ZnSb2 [P21/c] (temperature: 600, bands: hse06, carriers: electrons, doping: 19) was studied in AMSET without the carriers' screening of phonons (r2SCAN's bands fitted to HSE06's, with spin-orbit coupling), where its rate at which polar phonons scatter electrons in the pure crystal at 600 K equals 15.2 per ps and its Seebeck coefficient with 10¹⁹ electrons per cm³ at 600 K by AMSET equals -355 μV/K.

GeSi2 [R-3] (temperature: 600, bands: hse06, carriers: electrons, doping: 21) was studied in AMSET (r2SCAN's bands fitted to HSE06's, with spin-orbit coupling), where its rate at which polar phonons scatter electrons in the pure crystal at 600 K equals 2.9 per ps.

Within AMSET without the carriers' screening of phonons (r2SCAN's bands fitted to HSE06's, with spin-orbit coupling), ordered Cd0.5Zn0.5Sb2 [P41] (temperature: 600, bands: hse06, carriers: electrons, doping: 19) is found to have a rate at which polar phonons scatter electrons in the pure crystal at 600 K of 16.1 per ps and a Seebeck coefficient with 10¹⁹ electrons per cm³ at 600 K by AMSET of -407 μV/K.

Within AMSET without the carriers' screening of phonons (r2SCAN's bands fitted to HSE06's, with spin-orbit coupling), CdZn3Sb8 [P21] (temperature: 600, bands: hse06, carriers: electrons, doping: 19) is found to have a rate at which polar phonons scatter electrons in the pure crystal at 600 K of 19.3 per ps and a Seebeck coefficient with 10¹⁹ electrons per cm³ at 600 K by AMSET of -470 μV/K.

AgTe7 [C2] (temperature: 600, bands: hse06, carriers: electrons, doping: 19) was studied in AMSET without the carriers' screening of phonons (r2SCAN's bands fitted to HSE06's, with spin-orbit coupling), where its rate at which polar phonons scatter electrons in the pure crystal at 600 K equals 55.6 per ps and its Seebeck coefficient with 10¹⁹ electrons per cm³ at 600 K by AMSET equals -422 μV/K.

CuAsTe [C2/c] (temperature: 600, bands: hse06, carriers: electrons, doping: 19) was studied in AMSET without the carriers' screening of phonons (r2SCAN's bands fitted to HSE06's, with spin-orbit coupling), where its rate at which polar phonons scatter electrons in the pure crystal at 600 K equals 10.5 per ps and its Seebeck coefficient with 10¹⁹ electrons per cm³ at 600 K by AMSET equals -271 μV/K.

Within r²SCAN, RhIrS3 [R-3] (temperature: 600, carriers: electrons, doping: 19) is found to have a rate at which polar phonons scatter electrons in the pure crystal at 600 K of 12.7 per ps, an electrons' deformation potential of 3.8 eV and an electronic permittivity, as AMSET was given it of 18.4.

Within AMSET without the carriers' screening of phonons (r2SCAN's bands fitted to HSE06's, with spin-orbit coupling), CuBeAuGeTe4 [I-4] (temperature: 600, bands: hse06, carriers: electrons, doping: 19) is found to have a rate at which polar phonons scatter electrons in the pure crystal at 600 K of 12.9 per ps and a Seebeck coefficient with 10¹⁹ electrons per cm³ at 600 K by AMSET of -255 μV/K.

Within AMSET (r2SCAN's bands fitted to HSE06's, with spin-orbit coupling), As2S3 [P63] (temperature: 600, bands: hse06, carriers: electrons, doping: 21) is found to have a rate at which polar phonons scatter electrons in the pure crystal at 600 K of 128.8 per ps and a Seebeck coefficient with 10²¹ electrons per cm³ at 600 K by AMSET of -159 μV/K.

SnTe [Pnma] (temperature: 600, bands: hse06, carriers: electrons, doping: 19) was studied in AMSET without the carriers' screening of phonons (r2SCAN's bands fitted to HSE06's, with spin-orbit coupling), where its rate at which polar phonons scatter electrons in the pure crystal at 600 K equals 58.7 per ps and its Seebeck coefficient with 10¹⁹ electrons per cm³ at 600 K by AMSET equals -285 μV/K.

Within AMSET without the carriers' screening of phonons (r2SCAN's bands fitted to HSE06's, with spin-orbit coupling), NaInSb4 [Pnma] (temperature: 600, bands: hse06, carriers: electrons, doping: 19) is found to have a rate at which polar phonons scatter electrons in the pure crystal at 600 K of 67.1 per ps and a Seebeck coefficient with 10¹⁹ electrons per cm³ at 600 K by AMSET of -296 μV/K.

ordered Cd0.5Zn0.5As2 [F222] (temperature: 600, bands: hse06, carriers: electrons, doping: 19) was studied in AMSET without the carriers' screening of phonons (r2SCAN's bands fitted to HSE06's, with spin-orbit coupling), where its rate at which polar phonons scatter electrons in the pure crystal at 600 K equals 46.5 per ps and its Seebeck coefficient with 10¹⁹ electrons per cm³ at 600 K by AMSET equals -269 μV/K.

Within AMSET without the carriers' screening of phonons (r2SCAN's bands fitted to HSE06's, with spin-orbit coupling), Ag2ZnSiTe4 [I-42m] (temperature: 600, bands: hse06, carriers: electrons, doping: 19) is found to have a rate at which polar phonons scatter electrons in the pure crystal at 600 K of 36.3 per ps and a Seebeck coefficient with 10¹⁹ electrons per cm³ at 600 K by AMSET of -224 μV/K.

Within AMSET without the carriers' screening of phonons (r2SCAN's bands fitted to HSE06's, with spin-orbit coupling), CdAsP [I212121] (temperature: 600, bands: hse06, carriers: electrons, doping: 19) is found to have a rate at which polar phonons scatter electrons in the pure crystal at 600 K of 78.0 per ps and a Seebeck coefficient with 10¹⁹ electrons per cm³ at 600 K by AMSET of -297 μV/K.

Within AMSET without the carriers' screening of phonons (r2SCAN's bands fitted to HSE06's, with spin-orbit coupling), LiInSb4 [Pnma] (temperature: 600, bands: hse06, carriers: electrons, doping: 19) is found to have a rate at which polar phonons scatter electrons in the pure crystal at 600 K of 44.2 per ps and a Seebeck coefficient with 10¹⁹ electrons per cm³ at 600 K by AMSET of -346 μV/K.

AgBeAuSiTe4 [I-4] (temperature: 600, bands: hse06, carriers: electrons, doping: 19) was studied in AMSET without the carriers' screening of phonons (r2SCAN's bands fitted to HSE06's, with spin-orbit coupling), where its rate at which polar phonons scatter electrons in the pure crystal at 600 K equals 46.6 per ps and its Seebeck coefficient with 10¹⁹ electrons per cm³ at 600 K by AMSET equals -284 μV/K.